| Compound | Method | Remark | Result |
|---|---|---|---|
| hafnium silicon magnesium oxide glass (Hf₀.₆Si₀.₃₅Mg₀.₀₅O₁.₉₅) | r2SCAN+rVV10 | a learned potential made the glass | density 6.593 g/cm³; Young's modulus 110.333 GPa; mean coordination of the cations 5.332; mean bond length 1.971 Å; formation energy -3.396 eV/atom |
| amorphous Si37Te63 | r2SCAN+rVV10 | a learned potential made the glass; its conductivities tend to be high | Cahill-Pohl minimum thermal conductivity at 300 K 0.26 W/(m K); Cahill-Pohl minimum thermal conductivity at high temperature 0.26 W/(m K); longitudinal speed of sound 2.36 km/s; transverse speed of sound 1.32 km/s |
| amorphous Si83Ca17 oxynitride with 5% N | r2SCAN+rVV10 | a learned potential made the glass; this method failed its lab check; its conductivities tend to be low | Allen-Feldman thermal conductivity (600 K) 1.08 W/(m K) |
| aluminum silicon tantalum oxide glass (Al₀.₆₅Si₀.₃Ta₀.₀₅O₁.₇) | a learned potential | - | density 3.001 g/cm³; number density 78.426 atoms/nm³; mean coordination of the cations 4.331 |
| Se-Te-Ge glass (39 at.% Te and 14 at.% Ge, balance Se) | r2SCAN+rVV10 | a learned potential made the glass | density 4.894 g/cm³; Young's modulus 17.055 GPa; mean coordination 2.340; mean bond length 2.537 Å; formation energy -0.024 eV/atom |
| IGTO glass (Sn:Ga:In = 38:32:30) | r2SCAN+rVV10 | a learned potential made the glass; this method failed its lab check; its conductivities tend to be low | Allen-Feldman thermal conductivity (100 K) 0.447 W/(m K); Allen-Feldman thermal conductivity (150 K) 0.594 W/(m K); Allen-Feldman thermal conductivity (200 K) 0.696 W/(m K); Allen-Feldman thermal conductivity (250 K) 0.767 W/(m K); Allen-Feldman thermal conductivity (400 K) 0.879 W/(m K); Allen-Feldman thermal conductivity (500 K) 0.913 W/(m K) |
| Si₂₇.₆Al₁₂.₄O₃₂.₄N₂₇.₆ glass | r2SCAN with HSE06's shift | a learned potential made the glass | calculated Tauc gap 5.339 eV; refractive index at 633 nm 1.786 |
| Ni-Si glass (34 at.% Si, balance Ni) | DFT-r2SCAN | a learned potential made the glass; this method failed its lab check | total thermal conductivity at 300 K 5.76 W/(m K); electronic thermal conductivity at 300 K 4.94 W/(m K); vibrational thermal conductivity at 300 K 0.82 W/(m K) |
| zinc indium tin gallium oxide glass (Zn₀.₄In₀.₂₈Sn₀.₂₅Ga₀.₀₇O₁.₄₂₅) | r2SCAN+rVV10 | a learned potential made the glass | density 6.19 g/cm³ |
| Hf-La-O glass (cation ratio Hf:La = 92:8) | r2SCAN+rVV10 | a learned potential made the glass | harmonic heat capacity (100 K) 0.117 J/(g K); harmonic heat capacity (150 K) 0.172 J/(g K); harmonic heat capacity (200 K) 0.216 J/(g K); harmonic heat capacity (250 K) 0.249 J/(g K); harmonic heat capacity (300 K) 0.273 J/(g K); harmonic heat capacity (400 K) 0.303 J/(g K) |
| hafnium aluminum lanthanum oxide glass (Hf₀.₆₂Al₀.₂₇La₀.₁₁O₁.₈₁) | r2SCAN+rVV10 | a learned potential made the glass | density 7.69 g/cm³ |
| magnesium silicon oxide glass (Mg₀.₅Si₀.₅O₁.₅) | r2SCAN+rVV10 | a learned potential made the glass | harmonic heat capacity (100 K) 0.277 J/(g K); harmonic heat capacity (150 K) 0.454 J/(g K); harmonic heat capacity (200 K) 0.599 J/(g K); harmonic heat capacity (250 K) 0.715 J/(g K); harmonic heat capacity (300 K) 0.807 J/(g K); harmonic heat capacity (400 K) 0.939 J/(g K) |